Calculated properties

V5S4 in No. 87
functional: r2SCAN+D3(BJ)
average DOS within approximately ±0.4 eV of the Fermi level: 0.574 states/eV per atom

IrRhGa8Al2 in No. 97
functional: PBEsol
average DOS within approximately ±0.4 eV of the Fermi level: 0.364 states/eV per atom
Voigt–Reuss–Hill shear modulus: 33.15 GPa
E_VRH: 90.16 GPa
frequency of the highest optical mode at Γ in the computed cell: 427.9 cm^-1
formation energy referenced to the I4/mcm phases of IrGa4Al and RhGa4Al: -0.412 meV atom⁻¹
Poisson's ratio (Voigt–Reuss–Hill average): 0.360